1. tetragonal ordered HgTe₀.₇₅S₀.₂₅ (P-4m2): DFT (r2SCAN) magnetic moment per atom 0.00 Bohr magnetons per atom
2. hexagonal GeSiZr (P-6m2): DFT (r2SCAN) magnetic moment per atom 0.00 Bohr magnetons per atom
3. Li4CaZn2 (R-3m): DFT (r2SCAN) magnetic moment per atom 0.00 Bohr magnetons per atom
4. cubic AsRhS (P2₁3): DFT (r2SCAN) magnetic moment per atom 0.00 Bohr magnetons per atom
5. hexagonal SmAuGe (samarium gold germanide) (P6₃mc): DFT (r2SCAN) (remark: 4f moments left out) magnetic moment per atom 0.00 Bohr magnetons per atom
6. tetragonal Rb₂HgSnTe₄ (rubidium mercury tin telluride) (I-42m): hybrid DFT (HSE06) magnetic moment per atom 0.00 Bohr magnetons per atom
7. tetragonal SnS₂ (tin sulfide) (P4₂/mnm): DFT (r2SCAN) magnetic moment per atom 0.00 Bohr magnetons per atom
8. monoclinic Ag₂MgSe₃SiTe (Cm): DFT (r2SCAN) magnetic moment per atom 0.00 Bohr magnetons per atom
9. rhombohedral AlVO₃ (aluminum vanadium oxide) (R-3): DFT (r2SCAN) (remark: the magnetic order is undecided) magnetic moment per atom 0.00 Bohr magnetons per atom
10. PKU-5 (Al4B6O15): DFT (r2SCAN) magnetic moment per atom 0.00 Bohr magnetons per atom
11. pyrochlore La₂O₇Ti₂: DFT (r2SCAN) magnetic moment per atom 0.00 Bohr magnetons per atom
12. LiAuO2 (I4122): DFT (r2SCAN) magnetic moment per atom 0.00 Bohr magnetons per atom
13. GaAlO3 (Pna21): DFT (r2SCAN) magnetic moment per atom 0.00 Bohr magnetons per atom
14. monoclinic NbV₃O₈ (niobium vanadium oxide) (Cm): r²SCAN+U magnetic moment per atom 0.00 Bohr magnetons per atom
15. monoclinic CrTaO₄ (chromium tantalum oxide) (P2/c): r²SCAN+U magnetic moment per atom 0.00 Bohr magnetons per atom
16. tetragonal intermetallic Li₄BaPb₈ (I4/mmm): DFT (r2SCAN) magnetic moment per atom 0.00 Bohr magnetons per atom
17. Tl2O3 (Ia-3): r²SCAN+rVV10 magnetic moment per atom 0.00 Bohr magnetons per atom
18. orthorhombic AlCdNO (Pca2₁): hybrid DFT (HSE06) magnetic moment per atom 0.00 Bohr magnetons per atom
19. GaZr3N2 (P63/mmc): DFT (r2SCAN) magnetic moment per atom 0.00 Bohr magnetons per atom
20. monoclinic K₂NaMnO₄ (potassium sodium manganese oxide) (P2₁/m): r²SCAN+U (remark: the magnetic order is undecided) magnetic moment per atom 0.25 Bohr magnetons per atom
21. tetragonal Ba₄ZrNb₉O₁₈ (barium zirconium niobium oxide) (I4/mmm): DFT (r2SCAN) magnetic moment per atom 0.00 Bohr magnetons per atom
22. tetragonal Ba₂Fe₂O₅ (barium iron oxide) (P4/mmm): r²SCAN+U magnetic moment per atom 0.00 Bohr magnetons per atom
23. Au12TlSn6 (R-3): r²SCAN+rVV10 magnetic moment per atom 0.00 Bohr magnetons per atom
24. kyawthuite (BiO₄Sb): r²SCAN+rVV10 magnetic moment per atom 0.00 Bohr magnetons per atom
25. cubic O₃SrTi (Pm-3m): r²SCAN+U magnetic moment per atom 0.00 Bohr magnetons per atom
26. Rb2NaMnF6 (I4/mmm): DFT (r2SCAN) (remark: the magnetic order is undecided) magnetic moment per atom 0.40 Bohr magnetons per atom
27. Mn2FeGe3 (Cmmm): DFT (r2SCAN) magnetic moment per atom 1.03 Bohr magnetons per atom
28. tetragonal intermetallic Hf₂Ga (I4/mcm): DFT (r2SCAN) magnetic moment per atom 0.00 Bohr magnetons per atom
29. trigonal BiCoO₆Te (P-31c): DFT (r2SCAN) magnetic moment per atom 0.00 Bohr magnetons per atom
30. orthorhombic perovskite FeO₃Sm: r²SCAN+U (remark: 4f moments left out) magnetic moment per atom 0.00 Bohr magnetons per atom [experiment: saturation moment per atom = 0.0082 μB (orthoferrite, in a saturating field, weak ferromagnetic moment of canted antiferromagnet)]
31. orthorhombic CuGeO3 (Pmma): r²SCAN+U+rVV10 magnetic moment per atom 0.00 Bohr magnetons per atom
32. orthorhombic BrLaO₂Sr (Cmcm): DFT (r2SCAN) magnetic moment per atom 0.00 Bohr magnetons per atom